{"compound": "Ir3PtGa4", "space_group": "P4/mmm", "system": "(110) surface, 6.2 Å film", "method": "r2SCAN", "E_surf [J/m²]": 1.66}
{"compound": "In2GeSTe2", "space_group": "I4mm, No. 107", "method": "r2SCAN", "volume [Å^3/atom]": 26.9}
{"compound": "Ca4PdIn(001) surface", "space_group": "C2/c, No. 15", "system": "11.2 Å film", "method": "HSE06", "calculated Eg [eV]": 0.00}
{"compound": "AlSeCl", "space_group": "P3m1, No. 156", "method": "PET-MAD-S 1.6+D3(BJ) (machine-learned potential)", "stiffness matrix element C44 [GPa]": 6.47, "Voigt-Reuss-Hill Poisson ratio ν_VRH": 0.266}
{"compound": "GaN", "system": "hafnium dopant on a gallium site, 1 in 18", "method": "mBJ", "remark": "doubtful", "optical constant k at λ = 193 nm": 0.783}
{"compound": "Ti3Mo2Si3C8", "space_group": "P3m1, No. 156", "method": "rev-vdW-DF2", "average DOS within approximately ±0.4 eV of the Fermi level [states/eV per atom]": 0.351}
{"compound": "Sr4Ir2CdIn3", "space_group": "Cm", "method": "PBEsol", "volume [Å^3/atom]": 27.8}
{"compound": "MgGa2HfO6", "space_group": "R3, No. 146", "system": "neutral oxygen-site vacancy (site 2 of 2), 40-atom cell", "method": "HSE06", "calculated widest gap in the density of states around EF [eV]": 4.028, "calculated HOMO-LUMO gap [eV]": 4.028}
{"compound": "Fe6CrMo2Mn3", "space_group": "Immm, No. 71", "method": "r2SCAN", "remark": "doubtful", "E_form [eV atom⁻¹]": 0.19}
{"compound": "BaAu2AlSn", "space_group": "P4/nmm, No. 129", "system": "neutral aluminum-site vacancy, 30-atom cell", "method": "HSE06", "average DOS within approximately ±0.4 eV of the Fermi level [states/eV per atom]": 0.324}
{"compound": "Fr2AsOF5", "space_group": "I4mm", "system": "(100) surface, 9.5 Å film", "method": "HSE06", "⟨dNN⟩ [Å]": 2.083, "height difference between the highest and lowest nuclei in the film [Å]": 8.727, "minimum interatomic distance [Å]": 1.653}
{"compound": "InBiS2(100) surface", "space_group": "P21/m, No. 11", "system": "12.5 Å film", "method": "rev-vdW-DF2", "average DOS within approximately ±0.2 eV of the Fermi level [states/eV per atom]": 0.139}
{"compound": "Mo3VSeTe7", "space_group": "P3m1, No. 156", "method": "r2SCAN+rVV10", "calculated HOMO-LUMO gap [eV]": 0.028}
{"compound": "MnPt3Cu(110) surface", "space_group": "Cmcm, No. 63", "system": "7.6 Å film", "method": "AM05", "remark": "not the ground state", "net magnetization [μ_B/atom]": 0.90}
{"compound": "Ga5BN6", "space_group": "P-62m", "method": "rev-vdW-DF2", "remark": "doubtful: the cell and its end members may not have kept one structure", "ΔE_mix vs. P-6m2 BN and P-6m2 GaN [meV atom⁻¹]": 116.9}
{"compound": "Be3ZnTe4", "space_group": "P-43m", "method": "r2SCAN", "volume [Å^3/atom]": 24.0}
{"compound": "YPtAl", "space_group": "Pnma", "system": "(010) surface, 8.7 Å film", "method": "vdW-DF2", "average DOS within approximately ±0.2 eV of the Fermi level [states/eV per atom]": 0.641}
{"compound": "Rh8Ni6SnGe", "space_group": "Cmmm, No. 65", "method": "PBEsol", "remark": "doubtful", "net magnetization [μ_B/atom]": 0.17}
{"compound": "Rh2AgZn3", "space_group": "P4/mmm, No. 123", "system": "neutral silver-on-zinc antisite (next to 4 Ag, 4 Rh and 6 Zn), 24-atom cell, from the pure elements", "method": "r2SCAN+SOC", "formation energy [eV]": 1.20}
{"compound": "Mn3Ge", "space_group": "Pm-3m", "system": "(311) surface, 5.4 Å film", "method": "optPBE-vdW", "remark": "doubtful", "workfunction [eV]": 4.37}
{"compound": "Y3Rh2Sn", "system": "thin film exposing the (101) face, about 10 Å thick (on the ordered crystal's own axes), with Pt for the outermost Rh", "method": "LDA", "workfunction [eV]": 3.94}
{"compound": "Sr2CaPd4Sb3", "space_group": "P-4m2, No. 115", "system": "neutral antimony-site vacancy (5-fold site), 30-atom cell", "method": "HSE06", "average DOS within approximately ±0.4 eV of the Fermi level [states/eV per atom]": 0.345}
{"compound": "Sr2Zn4GaSn3", "space_group": "P-4m2, No. 115", "method": "TM", "average DOS within approximately ±0.4 eV of the Fermi level [states/eV per atom]": 0.269}
{"compound": "Ca5MgS6(010) surface", "space_group": "C2/m, No. 12", "system": "17.7 Å film", "method": "r2SCAN+D4", "calculated Eg [eV]": 2.70}
{"compound": "MoNi5", "space_group": "F-43m", "system": "Fe substituting for Mo, 1 in 4", "method": "MACE-MPA-0 (machine-learned potential)", "energy of substitution [eV]": 0.65}
{"compound": "Ta8V3Mo", "space_group": "I4mm, No. 107", "method": "PBEsol", "bulk modulus K [GPa]": 208}
{"compound": "CsCu3O2", "space_group": "P-3m1, No. 164", "system": "zinc dopant on a copper site, 1 in 18", "method": "LDA", "total magnetic moment per cell [μB]": 1, "largest on-site spin moment [μB]": 0.272}
{"compound": "Ca2Rh3Ni", "space_group": "R-3m, No. 166", "system": "neutral hydrogen at an interstitial site, 24-atom cell", "method": "r2SCAN+rVV10+SOC", "average DOS within approximately ±0.4 eV of the Fermi level [states/eV per atom]": 0.787}
{"compound": "half-Heusler ScNiBi", "space_group": "F-43m", "method": "PBEsol", "volume [Å^3/atom]": 19.5}
{"compound": "In2Ga2Al3P7", "space_group": "R3m, No. 160", "system": "neutral indium-site vacancy (site 1 of 2), 42-atom cell", "method": "LAK", "remark": "doubtful: the moment doesn't fit the electron count, so bands are partly filled on this k-mesh", "calculated widest gap in the density of states around EF [eV]": 1.114, "calculated HOMO-LUMO gap [eV]": 0.000}
{"compound": "CsCl-type RuAl", "system": "bismuth dopant on an aluminum site, 1 in 16", "method": "WC", "average DOS within approximately ±0.4 eV of the Fermi level [states/eV per atom]": 0.727}
{"compound": "Ti4Mo3", "space_group": "C2/m, No. 12", "method": "PET-OMat-S (machine-learned potential)", "wavenumber of the lowest-lying optical phonon at the Brillouin zone centre (negative if imaginary) [cm^-1]": 146.8}